Calculated properties

Formula & Space group & Method & ΔH$_f$ [eV per atom] \\
\hline
trigonal Al$_2$GaPN$_2$ & P3m1 & PBEsol & -0.63 \\